Computed values

clean (100) surface of germanium with p(2×2) ordering of buckled dimers, surface Ge atom (bonded to 3 Ge, and to O of the adsorbate; 3.3 Å below the adsorbate-free surface's top heavy atom) beside reacted O2 (split into 2 × O (on Ge)), coverage 0.78 per nm² / HSE06 ΔSCF on r²SCAN+rVV10 geometries (remark: a 3p hole stands in for the 3d one; other products may be lower) / Ge 3d5/2 core-level binding energy (CLBE, from the surface's pre-adsorption vacuum level, aligned to one measured peak): 34.33 eV / Ge 3d5/2 binding energy shift relative to the substrate peak: 0.51 eV
Si0.5Ge0.5(100)-(2×1), with one H on each dimer atom, surface Ge atom (bonded to H and 2 Ge, and to C of the adsorbate; 0.1 Å above the adsorbate-free surface's top heavy atom) beside reacted hexafluorobutadiene (inserted into a surface Ge-Si bond), coverage 0.82 per nm² / HSE06 ΔSCF on r²SCAN+rVV10 geometries (remark: its lab check passed, but had no case like this; one random arrangement of the alloy; a 3p hole stands in for the 3d one; other products may be lower) / Ge 3d5/2 core-level binding energy (CLBE, from the surface's pre-adsorption vacuum level, aligned to one measured peak): 34.18 eV / Ge 3d5/2 binding energy shift relative to the substrate peak: 0.49 eV